- Co3Ir (Pm-3m): r²SCAN (remark: doubtful: it includes the strain energy of another functional's geometry) E_f 0.1 eV/atom
- BrPZn2 (R3m): PET-OMAD-S (machine-learned potential) (remark: doubtful: it includes the strain energy of another functional's geometry) E_f -0.4 eV/atom
- barium metatantalate (BaTa2O6) (Pbam): GGA-PBE E_f -3.1 eV/atom
- ordered Mg0.375Cd0.25Zn0.375S (Cmm2): r²SCAN E_f -1.2 eV/atom
- C5Ge3Pb3Si4Sn (Pm): MACE-MPA-0 (machine-learned potential) E_f 0.6 eV/atom
- Br3F3Sc2 (R3): PET-MAD-S 1.6 (machine-learned potential) (remark: doubtful: it includes the strain energy of another functional's geometry) E_f -3.1 eV/atom
- Ag4AlGa3Se4Te4 (C2): GGA-PBEsol E_f -0.3 eV/atom
- InLaPt (P-62m): MACE-MPA-0 (machine-learned potential) E_f -1.0 eV/atom
- YFeNi2Pt2 (Amm2): GGA-PBEsol E_f -0.5 eV/atom
- MoSTe (P-3m1): PBE+D3(BJ) E_f -0.6 eV/atom
- 2H-tin disulfide: optB88-vdW E_f -0.5 eV/atom [experiment: formation enthalpy -40 kcal/mol (berndtite)]
- tetragonal iron telluride: rev-vdW-DF2 E_f 0.0 eV/atom
- MoO6Te (P4mm): WC (remark: doubtful: it includes the strain energy of another functional's geometry) E_f -1.4 eV/atom
- Ti4V4Mn4Fe3Co (I4mm): GGA-PBEsol E_f -0.4 eV/atom
- ordered Hf0.5Zr0.5O2 (Pc): GGA-PBE (remark: doubtful: it includes the strain energy of another functional's geometry) E_f -3.5 eV/atom
- ordered Hf0.5Zr0.5GeO4 (I-4): GGA-PBE (remark: doubtful: it includes the strain energy of another functional's geometry) E_f -2.5 eV/atom
- HfZr2SnS8 (Cm): PBE+D3(BJ) E_f -1.4 eV/atom
- WSSe (P3m1), sheet, 1 layer: PET-OMat-S+D3(BJ) (machine-learned potential) E_f -0.6 eV/atom
- N3Ti2Zr (Immm): GGA-PBE (remark: doubtful: it includes the strain energy of another functional's geometry) E_f -1.7 eV/atom
- AsCs2H4O8P (Pm): r²SCAN E_f -1.7 eV/atom
- Ge3Pd2Pt4 (Amm2): PET-OMAD-S (machine-learned potential) E_f -0.4 eV/atom
- ordered Sn0.25Si0.25Ge0.5O2 (P-1): TPSS (remark: doubtful: it includes the strain energy of another functional's geometry) E_f -1.9 eV/atom
- Pb3SSe2SnTe (Pmmm): PET-OMat-S (machine-learned potential) E_f -0.5 eV/atom
- HfS4Sn (Imma): GGA-PBE (remark: doubtful: it includes the strain energy of another functional's geometry) E_f -0.9 eV/atom